Computed values

We ran AM05 on Nb2Ir3 (Immm) and found that its energy of formation is -0.44 eV/atom. When Sc2InAuO6 (P-1) is calculated with PBEsol, the mean electronic relative permittivity is 5.832 and the long-wavelength refractive index (mean over directions) is 2.415.